DFT results

Within r2SCAN+rVV10, Se5S4 (P1, no. 1) (remark: doubtful: it includes the strain energy of another functional's geometry) is found to have a mixing enthalpy (reference states: Se and S, both in space group P3121) of 35.96 meV per atom.
SeS11 (C2, no. 5) was studied in B3LYP (remark: doubtful: it includes the strain energy of another functional's geometry), where its mixing enthalpy (reference states: Se and S, both in space group P3121) equals 8.257 meV per atom.